Crystal & Space group & Case & Theory & Remark & Result \\
\hline
gaseous GaH(OMe)⁻ & - & singlet, anion of: hydrido(methoxo)gallium & ωB97X-D3(BJ) & - & E_ZPE 1.229 eV; lowest harmonic wavenumber ν̃_min 105 1/cm; maximum harmonic vibrational wavenumber 2987 1/cm \\
gas-phase protolysis Rh(Me-amd)(CO)2 + HCl → RhCl(CO)2 + HMe-amd & - & HMe-amd: N,N'-dimethylacetamidine, Me-amd: N,N'-dimethylacetamidinate & PW6B95-D3(BJ)//ωB97X-D3(BJ) & the same calculation in ωB97M-V missed its lab check on transition metals' reaction enthalpies & molar reaction enthalpy ΔrH at T = 298 K 41.8 kJ mol⁻¹ \\
the gas-phase dissociation RuCpMe(CO)2⁺ → RuCpMe(CO) + CO⁺ & - & - & ωB97M-V//ωB97X-D3(BJ) & not checked against measurements & dissociation energy at 0 K 8.48 eV \\
*CH₃CH₂CH₂CH → *CH₃CH₂CH₂C + *H over Rh(111) & - & - & rev-vdW-DF2 & - & transition-state C–H bond length for the bond being broken 1.41 Å; ν‡ (magnitude of the imaginary frequency, fixed slab) 309 1/cm; net adsorbate charge at the transition state from Bader analysis -0.17 e; ZPE difference between transition state and initial state -0.07 eV \\
gaseous NbF3 & - & name: niobium trifluoride & binary-encounter-Bethe (BEB) theory on Hartree-Fock orbitals with an ωB97M-V threshold & not checked against measurements; Hartree-Fock's electronic state may differ from DFT's; a ground state's spin is unsure & peak total electron-impact ionisation cross-section 6.79 Å²; position of the maximum in the electron ionisation cross-section 110 eV \\
otherwise clean (11-20)-oriented AlN surface & - & reaction NH3(g) + H* → NH2* + H2(g) (exchange with a surface group; the molecule's H atom bonds to the surface group's H atom, and the rest of the molecule stays on the surface) at a surface Al atom, lateral cell area of 1.07 nm² & r2SCAN+rVV10 & - & Bader partial charge of the reacting aluminum atom at the transition state 2.45 e; Bader partial charge of the reacting nitrogen atom at the transition state -1.39 e \\
amorphous In-Ga-Zn-O (In:Ga:Zn = 3:1:2) & - & O atom (neighbours Zn at 1.83 Å (which has 3 O), In at 2.09 Å (5 O), In at 2.11 Å (6 O); 2.98 Å from the defect) at an O vacancy (charge +2; the missing O was bonded to 2 In and 2 Zn; nearest metals Zn at 1.9 Å, In at 2.2 Å, In at 2.3 Å, Zn at 2.5 Å and In at 3.6 Å), spectrum broadened by 1 eV, photon energies calibrated using the experimental ZnO peak & LAK with a full core hole on r2SCAN geometries & not checked against measurements; a learned potential made the glass & σ_peak (O K-edge absorption, 1st of 5 peaks) 1.11 Mb; O K-edge XANES peak height (absolute cross section, 2nd of 5 peaks) 0.50 Mb; maximum cross-section of the 3rd of 5 peaks in the O K-edge absorption spectrum 0.52 Mb; photoabsorption cross-section σ at O K-edge peak 4 of 5 0.45 Mb; photoabsorption cross-section σ at O K-edge peak 5 of 5 0.44 Mb \\
bare Nb(110) & - & etch step CH3Cl(g) → CH3 (on 3 Nb) + Cl (on 3 Nb) (CH3Cl breaking its C-Cl bond), 1.23 nm² cell & r2SCAN+rVV10 & not checked against measurements; a structure isn't fully relaxed & energy barrier from the adsorbed state 0.02 eV; energy of the transition state relative to the isolated reactants -0.84 eV; barrier height for the reverse reaction 3.35 eV \\
clean strained-Si (001) surface (2×1, +3.0% in-plane strain) & - & reaction SiH4(g) → SiH3* + H* (dissociative adsorption) at the two atoms of one dimer (bare Si and bare Si), lateral cell area of 2.51 nm² & RPBE//r2SCAN+rVV10 & r2SCAN+rVV10 missed its lab check on barriers & energy barrier measured from the adsorbed state 0.21 eV; apparent activation energy (TS relative to the separated reactants) 0.20 eV; reverse activation barrier Ea(rev) 1.97 eV \\
wurtzite AlN co-doped with Ca (16.7% of cation sites) and Zr (16.7% of cation sites) & - & (0001) film, +1% epitaxial strain, one Al₃₂Ca₈Zr₈N₄₈ SQS supercell, single-domain state & DFT-PBEsol & not checked against measurements & e33 piezoelectric coefficient 2.17 C/m²; e31 piezoelectric coefficient -0.67 C/m²; e15 piezoelectric coefficient -0.27 C/m²; effective thin-film piezoelectric coefficient e31,f -1.99 C/m² \\
wurtzite AlN alloyed with Lu at 33.3% of the cation sites & - & (0001) film, +2% epitaxial strain, one Al₃₂Lu₁₆N₄₈ SQS supercell, single-domain state & r2SCAN+rVV10 & this method missed its lab check & effective piezoelectric coefficient d33,f of a clamped film along the film normal 13.58 pm/V \\
gaseous SiEt(OMe) & - & name: ethyl(methoxo)silicon & ωB97M-V//ωB97X-D3(BJ) & - & Si 3p character of the vertically ionized orbital 40 %; Si 3s character of the vertically ionized orbital 23 %; C 2p character of the vertically ionized orbital 19 %; O 2p character of the vertically ionized orbital 8 %; √⟨r²⟩ of the orbital emptied upon vertical ionization 1.8 Å \\
the reaction SiClCH3* → CH3* + SiCl* on Si-terminated ZrSi2(021) (axes c < a < b) & - & - & r2SCAN+rVV10//rev-vdW-DF2 & not checked against measurements & reaction energy for separately adsorbed reactants and products -0.60 eV \\
bimolecular gas-phase abstraction step H + WCl₆ → WCl₅ + HCl & - & - & PBE0-D3(BJ)//ωB97X-D3(BJ) & the same calculation in ωB97M-V missed its lab check on activation energies; a lower saddle may exist; strong spin-orbit coupling is left out & enthalpy of the doublet transition state relative to the separated reactants at 298 K -5.9 kJ mol⁻¹ \\
single gas-phase pair of neutral B and Re atoms & - & state: lowest found, energy reference: free atoms & scalar-relativistic LDA & not checked against measurements; lacks spin-orbit coupling, which matters here & energy relative to the separated atoms at R = 0.7 Å 185.3 eV; energy relative to the separated atoms at R = 0.8 Å 107.8 eV; energy relative to the separated atoms at R = 0.9 Å 63.49 eV; energy relative to the separated atoms at R = 1 Å 36.98 eV; energy relative to the separated atoms at R = 1.1 Å 20.41 eV; energy relative to the separated atoms at R = 1.2 Å 9.932 eV \\
*CH₃C(CH₂)OH → *CH₃C(CH)OH + *H over Ru(10-11) & - & - & rev-vdW-DF2 & this method missed its lab check & ETS − EIS, with the adsorbed reactant as initial state 0.33 eV; saddle-point energy with respect to the gaseous reactant -1.42 eV \\
bare NiSi(010), in the setting Pnma, whose b is the shortest axis & - & surface Ni atom (bonded to 5 Si, and to Cl of the adsorbate; level with the adsorbate-free surface's top heavy atom) beside reacted MoCl5 (split into Cl4Mo (on Ni and Si) and Cl (on Si)), coverage 0.89 per nm² & r2SCAN ΔSCF on r2SCAN+rVV10 geometries & its lab check passed, but had no case like this; the thin slab distorts; the surface is metastable, as it has a lower form; other products may be lower & XPS chemical shift of Ni 2p3/2 from the substrate component -1.22 eV; Ni 2p3/2 core-level shift excluding final-state screening, relative to the same line of the substrate -0.92 eV; Ni 2p3/2 final-state shift vs. the substrate line -0.30 eV \\
gas-phase dissociation GeMe(OMe) → GeMe + OCH3 & - & - & r2SCAN-D4//ωB97X-D3(BJ) & not checked against measurements & BDE at 0 K 3.71 eV \\
the gas-phase reaction SbCl3(PH3) → SbCl3 + PH3 & - & - & r2SCAN-D4//PBE0-D3(BJ) & not checked against measurements; a ligand is only loosely held & enthalpy of bond dissociation at 298 K 15.1 kJ mol⁻¹ \\
gaseous YH3 & - & name: yttrium trihydride & B2GP-PLYP-D3(BJ)//ωB97X-D3(BJ) & not checked against measurements & vertical ionization energy 9.44 eV; adiabatic ionization energy (AIE) including structural rearrangement of the cation 7.40 eV; VEA 0.56 eV; adiabatic electron affinity 0.84 eV; VDE (anion) 0.96 eV \\
interstitial oxygen in amorphous InGaZnO₄ & - & site hosting a peroxide anion at net defect charge 0, cation–O distances 1.91 Å (Ga) and 2.13 Å (In) for one atom, 2.19 and 2.33 Å (both In) for the other, electron chemical potential at the CBM, ½O₂ reference state & HISS & a learned potential made the glass; not checked against measurements, and a related check on crystals missed; one site in one model & defect formation energy, q = 0 0.77 eV \\
amorphous In-Ga-Zn-O (In:Ga:Zn = 2:1:2) & - & In atom (bonded to 5 O; 3.22 Å from the defect) at an O vacancy holding one H (charge +1; as H on metal; the missing O was bonded to 3 In and 1 Zn; nearest metals Zn at 1.8 Å, In at 2.2 Å, In at 2.4 Å, In at 2.6 Å and In at 3.2 Å) & HSE06 on r2SCAN geometries & such values missed their lab check, which had only other elements; a learned potential made the glass; the sign means little, as η is near 1 & ¹¹⁵In quadrupolar coupling constant C_Q -198 MHz \\
Hf & No. 194 & diffusion of interstitial hydrogen, quantum tunneling not included, direction of highest diffusivity, approximately isotropic, H₂ pressure of 1 bar, extrapolated from the dilute limit neglecting compound formation & r2SCAN + harmonic transition-state theory & this method missed its lab check on activation energies; beyond the dilute limit, so only a formal value & log₁₀ of the permeability Φ (atoms m⁻¹ s⁻¹) at 100 °C 18.2; log₁₀ of the permeability Φ (atoms m⁻¹ s⁻¹) at 400 °C 18.8; log₁₀ of the permeability Φ (atoms m⁻¹ s⁻¹) at 800 °C 19.1 \\
wurtzite ZnO co-doped with Li (25% of cation sites) and B (25% of cation sites) & - & relaxed lattice parameters and positions (zero stress), one Zn₂₄Li₁₂B₁₂O₄₈ SQS, no configurational averaging & r2SCAN+rVV10 & not checked against measurements & lattice parameter a 3.065 Å; lattice parameter c 4.920 Å \\